Relaxed structures from a DFT study of interstitial N at the coincidence interface of B20 CoSi(001) with O-terminated α-quartz SiO2(0001)

They can include metastable forms and reference structures, such as a clean host or a free molecule. Learned potentials proposed many of the starting structures, and made any amorphous part.

A slab (Co81NO84Si116, net moment 21.3 μB), relaxed in r2SCAN with the first 53 atoms held:
282
Lattice="8.7644 0 0 -4.3822 17.5288 0 0 0 35.24" pbc="T T F"
Si 1.779 1.91 15.223
Si 1.935 6.838 15.227
Si 5.923 9.866 15.174
Si 1.665 12.05 15.224
Si -2.712 14.77 15.237
Si 5.79 0.029 15.268
Si 5.902 5.007 15.296
O 5.599 11.293 15.894
O 2.257 5.487 15.989
O 2.32 0.68 16.086
O -2.026 13.551 16.119
O 5.605 1.396 16.151
O 0.958 2.953 16.174
O -3.425 15.816 16.23
O 1.158 16.252 16.186
O 5.63 6.295 16.271
O 6.083 8.739 16.335
O 1.351 13.187 16.349
O 1.503 8 16.36
O 1.635 10.843 16.373
O 6.093 3.86 16.478
Si -2.283 12.115 17.011
Si 5.41 2.585 17.376
Si 5.689 7.503 17.513
Co 2.191 9.478 17.699
Si 1.246 11.928 17.727
Si 1.324 3.064 17.773
Si 1.353 16.142 17.834
Si -3.097 16.15 17.826
Co 2.169 0.791 17.932
Co 6.529 5.221 17.875
Co 2.159 5.287 17.875
Si 1.224 7.343 17.906
Co -2.199 9.685 18.043
Co 2.145 14.01 18.05
Co 6.538 0.801 18.093
Co -2.212 14.024 18.121
Si -0.047 0.686 18.599
Si -0.047 5.081 18.567
Si -0.059 9.455 18.641
Si 4.325 13.792 18.649
Co 3.506 2.916 18.703
Si 4.292 5.077 18.677
Si 4.324 9.534 18.676
Co -0.844 11.763 18.687
Si 4.316 0.619 18.761
Co 7.871 2.94 18.836
Co -0.959 7.318 18.767
Co 3.523 7.393 18.766
Si -0.055 13.936 18.759
Co 3.342 11.687 18.855
Co -0.933 16.084 18.909
Co 3.48 16.097 18.883
O 3.842 3.486 6.537
O -0.762 5.773 6.505
O 3.689 8.123 6.61
O -0.45 11.117 6.557
O -0.415 16.074 6.573
O 7.142 1.262 6.731
O 3.519 12.845 6.784
O 1.091 4.452 7.744
O 6.4 2.261 7.751
O 1.152 9.535 7.785
O 1.088 14.439 7.928
O 2.41 15.052 7.932
O 2.39 5.028 8.04
Si -0.181 5.532 7.992
Si 3.533 3.784 8.1
Si 3.533 8.798 8.07
O 2.459 10.096 8.081
Si -0.071 10.658 8.056
Si 3.47 13.755 8.113
Si -0.095 15.622 8.085
Si 7.654 1.361 8.266
O 4.859 14.468 8.529
O 0.305 1.997 8.611
O 4.87 9.466 8.672
O 0.433 6.812 8.756
O -1.31 9.951 8.803
O -1.329 14.918 8.846
O 2.897 2.532 8.915
O 4.762 4.418 8.93
O 7.419 4.906 8.923
O 0.473 11.815 9.039
O 0.454 16.808 9.038
O 3.005 7.64 9.073
O 7.367 0.18 9.314
O 2.988 12.825 9.347
Si 6.145 9.567 9.647
Si -2.711 14.601 9.602
Si 1.51 2.204 9.671
Si 6.118 4.527 9.794
Si 1.616 7.203 9.771
Si 1.661 12.229 10.037
Si 1.666 17.113 10.047
O 6.436 8.158 10.389
O -2.511 13.231 10.439
O 1.641 0.852 10.523
O 6.431 3.11 10.527
O 1.102 8.467 10.639
O 1.17 3.422 10.677
O -3.092 15.765 10.654
O 1.899 5.985 10.793
O 5.812 10.661 10.797
O 2.12 15.775 10.826
O 5.869 5.645 10.944
O 2.119 10.941 10.9
O 5.529 0.693 11.109
O 1.069 13.343 11.06
Si -2.836 12.093 11.518
Si -2.983 17.127 11.494
Si 1.474 4.68 11.625
Si 6.087 7.116 11.56
Si 1.508 9.652 11.632
Si 5.981 2.115 11.722
Si 1.545 14.668 11.844
O 4.736 7.596 12.312
O 4.554 12.429 12.31
O 0.131 10.049 12.373
O 4.41 17.278 12.365
O 4.734 2.748 12.516
O 0.105 4.938 12.453
O -1.692 17.079 12.461
O 2.695 4.413 12.644
O -1.655 12.008 12.641
O 0.274 15.272 12.621
O 7.239 1.893 12.719
O -1.482 7.051 12.667
O 2.621 9.184 12.698
O 2.721 14.289 12.891
Si 8.181 0.794 13.449
Si 3.84 8.401 13.371
Si -0.637 11.011 13.387
Si -0.649 16.325 13.415
Si 3.78 3.595 13.49
Si -0.537 6.008 13.468
Si 3.833 13.282 13.467
O 0.699 1.521 14.086
O 0.284 17.456 14.109
O 0.655 6.791 14.222
O 4.75 9.492 14.163
O 0.442 11.906 14.205
O 4.721 4.652 14.303
O 4.942 14.137 14.266
O -1.427 10.051 14.433
O 3.053 2.634 14.54
O 3.241 7.378 14.456
O 3.068 12.245 14.477
O -1.494 15.452 14.476
O 7.267 0.054 14.585
O 7.304 5.21 14.551
Co 1.255 2.043 20.012
Si 6.48 4.25 20.009
Si 2.148 4.276 20.015
Co 5.618 6.393 20.038
Si 2.135 8.648 20.03
Co 1.22 10.751 19.995
Co 5.627 2.056 20.082
Co 1.251 6.4 20.062
Si 6.478 8.627 20.072
Co 5.622 10.806 20.118
Si -2.287 12.988 20.097
Si 2.104 13.034 20.115
Co -3.169 15.175 20.126
Si -2.282 17.415 20.115
Si 2.133 17.413 20.123
Co 1.24 15.189 20.165
Si 3.475 2.075 20.877
Si 7.884 2.067 20.899
Si -0.894 6.442 20.864
Si 3.492 6.451 20.879
Si -0.919 10.827 20.863
Si 3.486 10.822 20.91
Si 3.487 15.207 20.95
Co 0.024 4.192 20.972
Co 4.376 4.196 20.953
Co 0.009 8.585 20.968
Co 4.38 8.58 20.98
Co -0.003 12.944 20.995
Co 4.362 12.951 21.041
Si -0.914 15.205 20.973
Co 4.376 17.349 21.029
Co 0.014 17.355 21.028
Co 2.157 0.761 22.244
Co 2.179 5.12 22.212
Co 6.571 5.117 22.188
Co -2.22 9.497 22.235
Co 2.178 9.529 22.215
Co 6.581 0.759 22.265
Si 1.315 2.883 22.293
Si 5.682 2.894 22.288
Si 1.304 7.251 22.278
Si 5.691 7.251 22.287
Si 1.282 11.638 22.305
Si 5.692 11.64 22.336
Co -2.238 13.88 22.268
Co 2.197 13.87 22.274
Si -3.087 16.024 22.36
Si 1.291 16.026 22.352
Si 4.277 0.718 23.124
Si -0.071 5.081 23.098
Si 4.318 5.078 23.098
Co -0.945 7.311 23.141
Co 3.445 7.302 23.142
Si 4.322 9.441 23.128
Si -0.102 9.465 23.099
Si -0.109 13.832 23.131
Si -0.059 0.695 23.162
Co 7.801 2.946 23.164
Co 3.444 2.954 23.151
Co -0.952 11.679 23.183
Co 3.419 11.706 23.206
Si 4.319 13.85 23.188
Co -0.958 16.073 23.197
Co 3.422 16.094 23.215
Co 5.636 2.021 24.415
Co 1.248 6.376 24.419
Co 5.637 6.375 24.428
Si 2.149 8.615 24.449
Co 1.261 10.727 24.399
Co 1.269 15.094 24.423
Co 1.243 2.027 24.451
Si 2.13 4.241 24.503
Si 6.523 4.259 24.533
Si 6.512 8.622 24.521
Co 5.603 10.765 24.474
Co -3.16 15.169 24.535
Si -2.267 17.416 24.53
Si -2.261 13.011 24.555
Si 2.107 12.951 24.611
Si 2.114 17.381 24.581
Si 3.48 2.1 25.325
Si 7.907 2.076 25.332
Co 0.003 4.225 25.348
Co 4.391 4.225 25.346
Si 3.522 6.438 25.323
Si -0.874 6.451 25.324
Co -0.009 8.604 25.294
Co -0.07 13.008 25.315
Co -0.068 17.469 25.297
Co 4.383 8.554 25.359
Si 3.497 10.835 25.379
Si -0.807 10.852 25.426
Co 4.383 12.948 25.408
Si -0.832 15.242 25.368
Si 3.45 15.231 25.421
Co 4.379 17.341 25.425
Co 6.558 0.861 26.614
Co 2.176 5.147 26.599
Co 6.559 5.182 26.626
Si 1.303 7.342 26.617
Co -2.184 9.525 26.626
Co 2.178 9.492 26.556
Co 1.357 16.175 26.649
Co 2.166 0.773 26.667
Co -2.199 13.918 26.679
Co 2.2 13.866 26.72
Si 1.279 2.92 26.892
Si 5.659 2.979 26.945
Si 5.658 7.289 26.949
Co 1.103 11.623 26.87
Si 5.708 11.627 26.929
Si -2.979 16.144 26.911
Si 4.351 0.816 27.473
Co 3.47 2.993 27.467
Co 7.849 2.975 27.455
Si 4.318 5.153 27.526
Co -0.84 7.343 27.499
Co 3.4 7.312 27.494
Si 4.344 9.441 27.536
Si -0.058 9.493 27.54
Co 3.463 11.567 27.546
Si -0.039 13.779 27.452
Co -0.736 16.136 27.522
Si -0.055 0.83 27.552
Si -0.081 5.064 27.599
Si 4.222 13.632 27.672
Co 3.498 16.145 27.696
N -3.571 14.974 28.092
Si 1.526 6.396 28.746
Si 1.953 10.377 28.743
Si 1.494 15.192 28.685

A slab (Co81O84Si116, net moment 22.1 μB), relaxed in r2SCAN with the first 53 atoms held:
281
Lattice="8.7644 0 0 -4.3822 17.5288 0 0 0 35.24" pbc="T T F"
Si 1.779 1.91 15.223
Si 1.935 6.838 15.227
Si 5.923 9.866 15.174
Si 1.665 12.05 15.224
Si -2.712 14.77 15.237
Si 5.79 0.029 15.268
Si 5.902 5.007 15.296
O 5.599 11.293 15.894
O 2.257 5.487 15.989
O 2.32 0.68 16.086
O -2.026 13.551 16.119
O 5.605 1.396 16.151
O 0.958 2.953 16.174
O -3.425 15.816 16.23
O 1.158 16.252 16.186
O 5.63 6.295 16.271
O 6.083 8.739 16.335
O 1.351 13.187 16.349
O 1.503 8 16.36
O 1.635 10.843 16.373
O 6.093 3.86 16.478
Si -2.283 12.115 17.011
Si 5.41 2.585 17.376
Si 5.689 7.503 17.513
Co 2.191 9.478 17.699
Si 1.246 11.928 17.727
Si 1.324 3.064 17.773
Si 1.353 16.142 17.834
Si -3.097 16.15 17.826
Co 2.169 0.791 17.932
Co 6.529 5.221 17.875
Co 2.159 5.287 17.875
Si 1.224 7.343 17.906
Co -2.199 9.685 18.043
Co 2.145 14.01 18.05
Co 6.538 0.801 18.093
Co -2.212 14.024 18.121
Si -0.047 0.686 18.599
Si -0.047 5.081 18.567
Si -0.059 9.455 18.641
Si 4.325 13.792 18.649
Co 3.506 2.916 18.703
Si 4.292 5.077 18.677
Si 4.324 9.534 18.676
Co -0.844 11.763 18.687
Si 4.316 0.619 18.761
Co 7.871 2.94 18.836
Co -0.959 7.318 18.767
Co 3.523 7.393 18.766
Si -0.055 13.936 18.759
Co 3.342 11.687 18.855
Co -0.933 16.084 18.909
Co 3.48 16.097 18.883
O 3.841 3.49 6.537
O -0.763 5.77 6.505
O 3.688 8.123 6.612
O -0.452 11.11 6.557
O -0.42 16.078 6.575
O 7.138 1.264 6.731
O 3.515 12.85 6.785
O 6.394 2.261 7.752
O 1.087 4.45 7.751
O 1.149 9.533 7.789
O 1.083 14.441 7.925
O 2.404 15.055 7.936
O 2.387 5.028 8.037
Si -0.184 5.533 7.993
Si 3.53 3.784 8.1
Si 3.531 8.797 8.072
O 2.456 10.096 8.081
Si -0.074 10.657 8.058
Si 3.466 13.758 8.116
Si -0.1 15.624 8.087
Si 7.649 1.362 8.268
O 4.853 14.472 8.535
O 0.298 2 8.614
O 4.867 9.466 8.675
O 0.43 6.814 8.755
O -1.313 9.95 8.807
O -1.334 14.916 8.845
O 2.893 2.532 8.913
O 4.758 4.417 8.933
O 7.415 4.908 8.925
O 0.469 11.816 9.039
O 0.448 16.807 9.044
O 3.003 7.64 9.075
O 7.362 0.178 9.313
O 2.985 12.824 9.347
Si 6.143 9.564 9.649
Si -2.713 14.597 9.604
Si 1.508 2.2 9.671
Si 6.115 4.526 9.796
Si 1.614 7.2 9.771
Si 1.658 12.227 10.037
Si 1.663 17.111 10.048
O 6.434 8.152 10.387
O -2.513 13.222 10.433
O 1.641 0.84 10.511
O 6.429 3.107 10.525
O 1.102 8.46 10.646
O 1.171 3.41 10.688
O -3.089 15.754 10.666
O 1.898 5.976 10.786
O 5.81 10.655 10.804
O 2.12 15.774 10.826
O 5.867 5.641 10.949
O 2.116 10.937 10.897
O 5.529 0.691 11.113
O 1.068 13.342 11.062
Si -2.837 12.089 11.519
Si -2.984 17.124 11.494
Si 1.472 4.676 11.626
Si 6.085 7.114 11.561
Si 1.506 9.649 11.633
Si 5.979 2.115 11.723
Si 1.544 14.668 11.844
O 4.734 7.596 12.313
O 4.552 12.431 12.31
O 0.13 10.049 12.373
O 4.408 17.281 12.363
O 4.732 2.749 12.514
O 0.103 4.938 12.451
O -1.694 17.083 12.464
O 2.693 4.417 12.648
O -1.656 12.008 12.642
O 0.272 15.274 12.618
O 7.237 1.895 12.721
O -1.483 7.051 12.667
O 2.62 9.186 12.7
O 2.718 14.289 12.893
Si 8.18 0.796 13.448
Si 3.84 8.402 13.372
Si -0.637 11.011 13.387
Si -0.65 16.327 13.415
Si 3.779 3.596 13.49
Si -0.537 6.009 13.468
Si 3.832 13.283 13.467
O 0.698 1.521 14.087
O 0.284 17.456 14.11
O 0.655 6.791 14.222
O 4.75 9.493 14.162
O 0.442 11.906 14.204
O 4.721 4.652 14.303
O 4.941 14.137 14.267
O -1.427 10.051 14.434
O 3.053 2.634 14.54
O 3.241 7.38 14.456
O 3.068 12.245 14.478
O -1.494 15.452 14.475
O 7.267 0.054 14.585
O 7.304 5.21 14.551
Co 1.255 2.046 20.013
Si 6.48 4.249 20.013
Si 2.147 4.276 20.016
Co 5.618 6.389 20.043
Si 2.133 8.646 20.033
Co 1.221 10.757 19.99
Co 5.625 2.057 20.084
Co 1.253 6.401 20.065
Si 6.48 8.623 20.071
Co 5.617 10.799 20.116
Si -2.294 12.977 20.085
Si 2.108 13.035 20.113
Co -3.166 15.171 20.134
Si -2.283 17.42 20.114
Si 2.135 17.417 20.124
Co 1.236 15.181 20.168
Si -0.92 10.816 20.844
Si 3.473 2.077 20.88
Si 7.883 2.069 20.901
Si -0.895 6.44 20.867
Si 3.493 6.453 20.884
Si 3.482 10.818 20.912
Si 3.485 15.211 20.947
Co 0.023 4.193 20.975
Co 4.375 4.196 20.961
Co -0.001 8.582 20.968
Co 4.392 8.578 20.987
Co -0.006 12.929 21.015
Co 4.364 12.956 21.028
Si -0.911 15.214 20.971
Co 4.375 17.349 21.029
Co 0.016 17.357 21.029
Co 2.16 0.76 22.247
Co 2.18 5.12 22.216
Co 6.569 5.115 22.196
Co -2.208 9.52 22.241
Co 2.174 9.512 22.221
Co -2.213 13.858 22.249
Co 6.578 0.765 22.267
Si 1.314 2.883 22.293
Si 5.68 2.893 22.297
Si 5.688 7.244 22.298
Si 1.304 7.25 22.282
Si 1.302 11.63 22.296
Si 5.677 11.636 22.327
Co 2.194 13.881 22.27
Si -3.08 16.026 22.35
Si 1.295 16.033 22.357
Si 4.278 0.72 23.127
Si -0.072 5.079 23.106
Si 4.318 5.079 23.108
Co -0.948 7.309 23.149
Si -0.09 9.45 23.101
Si 4.314 9.448 23.13
Si -0.085 13.849 23.135
Si -0.061 0.696 23.157
Co 7.799 2.945 23.175
Co 3.443 2.958 23.156
Co 3.448 7.302 23.151
Co -0.962 11.701 23.204
Co 3.422 11.697 23.172
Si 4.319 13.841 23.17
Co -0.953 16.072 23.191
Co 3.418 16.091 23.212
Co 5.635 2.011 24.431
Co 1.247 6.377 24.426
Co 5.635 6.376 24.445
Si 2.148 8.623 24.45
Co 1.244 10.748 24.396
Co 1.269 15.109 24.448
Co 1.236 2.03 24.45
Si 2.128 4.243 24.515
Si 6.518 4.255 24.544
Si 6.519 8.614 24.541
Co 5.642 10.744 24.46
Co -3.141 15.155 24.485
Si -2.269 17.405 24.532
Si -2.249 13.012 24.575
Si 2.139 12.962 24.575
Si 2.111 17.365 24.6
Si 3.474 2.092 25.328
Si 7.893 2.06 25.343
Si -0.873 6.449 25.338
Si 3.521 6.444 25.335
Co -0.009 8.608 25.301
Co -0.019 12.984 25.317
Co -0.069 17.449 25.298
Co -0.003 4.215 25.358
Co 4.387 4.223 25.359
Co 4.384 8.574 25.37
Si -0.808 10.846 25.449
Si 3.517 10.862 25.364
Co 4.394 12.984 25.388
Si -0.852 15.234 25.359
Si 3.485 15.226 25.397
Co 4.378 17.355 25.381
Co 2.182 9.522 26.544
Co 2.137 0.772 26.646
Co 6.531 0.811 26.638
Co 2.171 5.153 26.613
Co 6.558 5.179 26.64
Si 1.31 7.357 26.615
Co -2.192 9.538 26.647
Co -2.209 13.898 26.676
Co 2.198 13.878 26.675
Co 1.238 16.113 26.768
Si 1.267 2.904 26.9
Co 1.088 11.642 26.92
Si 5.718 11.674 26.9
Si -3.114 16.061 26.917
Si 5.649 2.958 26.951
Si 5.658 7.295 26.961
Si -0.07 0.754 27.531
Si 4.309 0.775 27.464
Co 7.838 2.938 27.462
Co 3.462 2.979 27.473
Si 4.314 5.151 27.535
Co 3.398 7.333 27.504
Co -0.83 7.352 27.518
Si -0.038 9.504 27.543
Si 4.331 9.496 27.535
Co 3.479 11.688 27.485
Si -0.015 13.896 27.478
Co -0.922 16.123 27.503
Co 3.464 16.072 27.535
Si -0.091 5.037 27.609
Si 4.363 13.866 27.575
Si 1.46 6.426 28.748
Si 2.079 10.387 28.741
Si 1.795 15.032 28.756

A slab (Co81O84Si116, net moment 6.4 μB), relaxed in r2SCAN with the first 53 atoms held:
281
Lattice="8.7644 0 0 -4.3822 17.5288 0 0 0 35.24" pbc="T T F"
Si 1.779 1.91 15.223
Si 1.935 6.838 15.227
Si 5.923 9.866 15.174
Si 1.665 12.05 15.224
Si -2.712 14.77 15.237
Si 5.79 0.029 15.268
Si 5.902 5.007 15.296
O 5.599 11.293 15.894
O 2.257 5.487 15.989
O 2.32 0.68 16.086
O -2.026 13.551 16.119
O 5.605 1.396 16.151
O 0.958 2.953 16.174
O -3.425 15.816 16.23
O 1.158 16.252 16.186
O 5.63 6.295 16.271
O 6.083 8.739 16.335
O 1.351 13.187 16.349
O 1.503 8 16.36
O 1.635 10.843 16.373
O 6.093 3.86 16.478
Si -2.283 12.115 17.011
Si 5.41 2.585 17.376
Si 5.689 7.503 17.513
Co 2.191 9.478 17.699
Si 1.246 11.928 17.727
Si 1.324 3.064 17.773
Si 1.353 16.142 17.834
Si -3.097 16.15 17.826
Co 2.169 0.791 17.932
Co 6.529 5.221 17.875
Co 2.159 5.287 17.875
Si 1.224 7.343 17.906
Co -2.199 9.685 18.043
Co 2.145 14.01 18.05
Co 6.538 0.801 18.093
Co -2.212 14.024 18.121
Si -0.047 0.686 18.599
Si -0.047 5.081 18.567
Si -0.059 9.455 18.641
Si 4.325 13.792 18.649
Co 3.506 2.916 18.703
Si 4.292 5.077 18.677
Si 4.324 9.534 18.676
Co -0.844 11.763 18.687
Si 4.316 0.619 18.761
Co 7.871 2.94 18.836
Co -0.959 7.318 18.767
Co 3.523 7.393 18.766
Si -0.055 13.936 18.759
Co 3.342 11.687 18.855
Co -0.933 16.084 18.909
Co 3.48 16.097 18.883
O 3.836 3.486 6.534
O -0.763 5.769 6.502
O 3.689 8.124 6.61
O -0.45 11.113 6.558
O -0.419 16.073 6.572
O 7.143 1.259 6.728
O 3.516 12.849 6.782
O 6.398 2.26 7.744
O 1.087 4.448 7.747
O 1.149 9.532 7.786
O 1.084 14.439 7.922
O 2.405 15.053 7.933
O 2.387 5.026 8.037
Si -0.185 5.53 7.99
Si 3.529 3.781 8.098
Si 3.53 8.796 8.071
O 2.456 10.094 8.08
Si -0.074 10.655 8.058
Si 3.466 13.756 8.114
Si -0.1 15.621 8.084
Si 7.649 1.36 8.265
O 4.852 14.47 8.533
O 0.299 1.997 8.614
O 4.865 9.464 8.676
O 0.428 6.811 8.752
O -1.314 9.946 8.803
O -1.335 14.915 8.842
O 2.893 2.529 8.912
O 4.759 4.414 8.928
O 7.414 4.904 8.921
O 0.468 11.811 9.044
O 0.448 16.804 9.041
O 3.001 7.637 9.072
O 7.36 0.179 9.311
O 2.984 12.822 9.344
Si 6.143 9.562 9.649
Si -2.714 14.598 9.602
Si 1.507 2.2 9.671
Si 6.114 4.523 9.792
Si 1.61 7.201 9.768
Si 1.659 12.226 10.038
Si 1.662 17.109 10.047
O 6.434 8.151 10.387
O -2.514 13.223 10.433
O 1.64 0.845 10.517
O 6.428 3.104 10.523
O 1.099 8.465 10.637
O 1.17 3.415 10.681
O -3.09 15.757 10.66
O 1.891 5.981 10.789
O 5.813 10.655 10.802
O 2.12 15.773 10.825
O 5.867 5.639 10.945
O 2.121 10.937 10.899
O 5.527 0.689 11.111
O 1.069 13.341 11.061
Si -2.836 12.089 11.518
Si -2.983 17.123 11.494
Si 1.474 4.676 11.625
Si 6.087 7.111 11.56
Si 1.508 9.648 11.632
Si 5.981 2.111 11.722
Si 1.545 14.667 11.844
O 4.738 7.592 12.316
O 4.554 12.428 12.31
O 0.133 10.049 12.373
O 4.411 17.275 12.366
O 4.738 2.746 12.519
O 0.108 4.93 12.458
O -1.69 17.08 12.461
O 2.701 4.416 12.638
O -1.653 12.008 12.639
O 0.275 15.272 12.62
O 7.241 1.89 12.716
O -1.479 7.045 12.663
O 2.621 9.176 12.696
O 2.721 14.288 12.891
Si 8.183 0.793 13.448
Si 3.842 8.399 13.372
Si -0.637 11.011 13.386
Si -0.649 16.325 13.415
Si 3.782 3.597 13.489
Si -0.536 6.004 13.469
Si 3.833 13.281 13.467
O 0.699 1.521 14.086
O 0.285 17.455 14.109
O 0.656 6.788 14.223
O 4.748 9.492 14.162
O 0.441 11.906 14.206
O 4.721 4.655 14.301
O 4.942 14.136 14.266
O -1.429 10.05 14.429
O 3.05 2.639 14.538
O 3.243 7.376 14.457
O 3.067 12.244 14.477
O -1.494 15.451 14.475
O 7.267 0.055 14.585
O 7.306 5.21 14.555
Co 1.259 2.035 20.028
Si 6.491 4.239 20.018
Si 2.147 4.271 20.018
Co 5.629 6.388 20.016
Si 2.143 8.654 20.031
Co 1.22 10.757 19.994
Co 5.625 2.043 20.095
Co 1.242 6.397 20.061
Si 6.487 8.64 20.055
Co 5.637 10.804 20.12
Si -2.287 12.983 20.093
Si 2.115 13.04 20.129
Co -3.164 15.173 20.129
Si -2.278 17.416 20.103
Si 2.14 17.414 20.129
Co 1.238 15.19 20.162
Si 3.483 2.072 20.879
Si 7.88 2.06 20.896
Si -0.895 6.442 20.869
Si 3.503 6.455 20.872
Si -0.916 10.829 20.86
Si 3.496 10.825 20.91
Co 0.028 4.195 20.978
Co 4.382 4.196 20.951
Co 0.007 8.578 20.962
Co 4.401 8.571 20.971
Co -0.005 12.935 21.008
Co 4.374 12.969 21.018
Si -0.909 15.205 20.969
Si 3.485 15.202 20.951
Co 0.013 17.345 21.043
Co 4.387 17.351 21.021
Co 2.174 0.754 22.238
Co 2.189 5.133 22.203
Co 6.57 5.117 22.19
Co -2.208 9.501 22.228
Co 2.176 9.511 22.208
Co 6.563 0.765 22.272
Si 1.318 2.881 22.288
Si 5.679 2.886 22.292
Si 1.318 7.266 22.282
Si 5.701 7.253 22.283
Si 1.302 11.639 22.309
Si 5.69 11.644 22.32
Co -2.217 13.876 22.266
Co 2.172 13.886 22.296
Si -3.087 16.024 22.347
Si 1.296 16.022 22.367
Si -0.065 0.705 23.138
Si 4.283 0.711 23.147
Co 3.441 2.954 23.145
Co 7.809 2.953 23.15
Si -0.063 5.091 23.096
Si 4.322 5.078 23.094
Co -0.939 7.321 23.141
Si -0.079 9.469 23.093
Si 4.327 9.453 23.104
Co 3.46 7.314 23.162
Co -0.955 11.7 23.186
Co 3.445 11.697 23.179
Si -0.075 13.837 23.152
Si 4.303 13.834 23.175
Co -0.958 16.082 23.194
Co 3.423 16.09 23.224
Co 1.252 2.025 24.431
Co 5.637 2.024 24.424
Co 1.259 6.393 24.417
Co 5.642 6.377 24.424
Co 1.248 10.745 24.408
Si 2.133 4.247 24.493
Si 6.528 4.254 24.516
Si 2.143 8.632 24.478
Si 6.525 8.623 24.518
Co 5.623 10.757 24.471
Co -3.163 15.139 24.489
Co 1.255 15.135 24.498
Si -2.259 13.002 24.576
Si 2.113 12.959 24.578
Si -2.278 17.377 24.584
Si 2.095 17.378 24.609
Si 3.488 2.084 25.295
Si 7.881 2.067 25.306
Co 0.012 4.211 25.331
Co 4.397 4.215 25.337
Si 3.521 6.422 25.317
Si -0.851 6.457 25.326
Co 4.404 8.545 25.345
Co -0.016 8.62 25.315
Si 3.464 10.792 25.273
Si -0.875 15.191 25.32
Co -0.083 17.393 25.329
Co 4.35 17.396 25.329
Si -0.83 10.834 25.372
Co 4.368 12.898 25.437
Co -0.031 12.995 25.367
Si 3.504 15.268 25.403
Co 2.183 5.122 26.597
Co 6.594 5.164 26.607
Si 1.327 7.351 26.628
Co 2.285 9.49 26.628
Co 2.22 0.811 26.665
Co 6.571 0.806 26.658
Co -2.238 9.504 26.652
Co -2.147 13.915 26.71
Co 2.263 13.9 26.67
Si 1.302 2.93 26.88
Si 5.698 2.982 26.901
Si 5.691 7.233 26.937
Co 1.257 11.584 26.912
Si 5.674 11.653 26.912
Co -3.279 16.142 27.029
Co 1.005 16.08 27.013
Co 7.875 2.944 27.439
Co 3.505 2.985 27.449
Si -0.006 0.801 27.467
Si 4.432 0.869 27.458
Si 4.343 5.126 27.521
Co 3.411 7.239 27.488
Co -0.803 7.357 27.508
Si -0.035 9.532 27.514
Co -0.963 11.716 27.532
Si 4.441 14.122 27.52
Si -1.159 16.267 27.528
Si -0.061 5.048 27.582
Si 4.384 9.289 27.55
Si 3.378 11.902 27.592
Si 0.059 13.787 27.56
Co 3.242 16.222 27.554
Si 1.53 6.374 28.747
Si 1.816 14.931 28.848
